When NbTe5 (Cmcm) is calculated with r²SCAN, the width of the spectral range with hyperbolic behavior is 0.02 eV, the chroma C* is 1, the L* value is 73, the a* is -1, the b* color value (+ yellow, − blue) is 0.0 and the lowest plasma energy ħω_p over all polarisations is 0.87 eV.
When Sc3Ir2Cu (No. 65) is calculated with r²SCAN, the width of the spectral range with hyperbolic behavior is 0.00 eV, the chroma C* is 12, the L* value is 75, the a* is 5, the b* color value (+ yellow, − blue) is 11 and the lowest plasma energy ħω_p over all polarisations is 4.36 eV.
When laitakarite (Bi4Se3) (R-3m) is calculated with r²SCAN+D4, the width of the spectral range with hyperbolic behavior is 0.00 eV, the chroma C* is 7, the L* value is 76, the a* is -1, the b* color value (+ yellow, − blue) is -7 and the solar-weighted absorptance of a planar surface is 49 %.
When PrPd2Au4 (I4/mmm) is calculated with r²SCAN, the width of the spectral range with hyperbolic behavior is 0.00 eV, the chroma C* is 4, the L* value is 78, the a* is 3, the b* color value (+ yellow, − blue) is 2 and the lowest plasma energy ħω_p over all polarisations is 3.42 eV.
We ran r²SCAN on Sc3AlSi2 (No. 63) and found that its width of the spectral range with hyperbolic behavior is 0.00 eV, its chroma C* is 2, its L* value is 73, its a* is -2, its b* color value (+ yellow, − blue) is 1 and its lowest plasma energy ħω_p over all polarisations is 2.08 eV.
When Zr2Ti2N3 (No. 12) is calculated with r²SCAN, the width of the spectral range with hyperbolic behavior is 0.00 eV, the chroma C* is 2, the L* value is 77.9, the a* is -2, the b* color value (+ yellow, − blue) is -1 and the lowest plasma energy ħω_p over all polarisations is 3.31 eV.
We ran r²SCAN on Y3MgAl (No. 63) and found that its width of the spectral range with hyperbolic behavior is 0.00 eV, its chroma C* is 1, its L* value is 77.8, its a* is 0.00, its b* color value (+ yellow, − blue) is 1 and its lowest plasma energy ħω_p over all polarisations is 1.15 eV.
When Pd3Bi2S2 (I213) is calculated with r²SCAN, the width of the spectral range with hyperbolic behavior is 0.00 eV, the chroma C* is 1, the L* value is 75.7, the a* is 1, the b* color value (+ yellow, − blue) is 0.0 and the lowest plasma energy ħω_p over all polarisations is 3.38 eV.
When Hg4Te3S (No. 115) is calculated with r²SCAN+rVV10, the width of the spectral range with hyperbolic behavior is 0.00 eV, the chroma C* is 4, the L* value is 66, the a* is 2, the b* color value (+ yellow, − blue) is 3 and the solar-weighted absorptance of a planar surface is 66 %.
We ran r²SCAN+rVV10 on SrNi2Ge (P63/mmc) and found that its width of the spectral range with hyperbolic behavior is 0.88 eV, its chroma C* is 4, its L* value is 72, its a* is 3, its b* color value (+ yellow, − blue) is -3 and its lowest plasma energy ħω_p over all polarisations is 1.65 eV.
When Pr4GaGe3 (Pmm2) is calculated with r²SCAN, the width of the spectral range with hyperbolic behavior is 0.04 eV, the chroma C* is 1, the L* value is 72, the a* is -1, the b* color value (+ yellow, − blue) is -1 and the lowest plasma energy ħω_p over all polarisations is 1.66 eV.
When La3Cu2Ge4 (No. 12) is calculated with r²SCAN, the width of the spectral range with hyperbolic behavior is 0.00 eV, the chroma C* is 2, the L* value is 72, the a* is 2, the b* color value (+ yellow, − blue) is 2 and the lowest plasma energy ħω_p over all polarisations is 1.58 eV.
We ran r²SCAN on Pr5GeSi2 (No. 140) and found that its width of the spectral range with hyperbolic behavior is 0.00 eV, its chroma C* is 4, its L* value is 74, its a* is 2, its b* color value (+ yellow, − blue) is 4 and its lowest plasma energy ħω_p over all polarisations is 1.73 eV.
We ran r²SCAN on LaPdSn (No. 189) and found that its width of the spectral range with hyperbolic behavior is 0.00 eV, its chroma C* is 3, its L* value is 76.9, its a* is 1, its b* color value (+ yellow, − blue) is 3 and its lowest plasma energy ħω_p over all polarisations is 1.65 eV.
When Ba5In4Bi5 (No. 104) is calculated with r²SCAN+rVV10, the width of the spectral range with hyperbolic behavior is 0.00 eV, the chroma C* is 2, the L* value is 74, the a* is 1, the b* color value (+ yellow, − blue) is -2 and the lowest plasma energy ħω_p over all polarisations is 1.09 eV.
When Fe5CoGa2 (No. 115) is calculated with r²SCAN, the width of the spectral range with hyperbolic behavior is 0.00 eV, the chroma C* is 3, the L* value is 80, the a* is 0.00, the b* color value (+ yellow, − blue) is 3 and the lowest plasma energy ħω_p over all polarisations is 6.06 eV.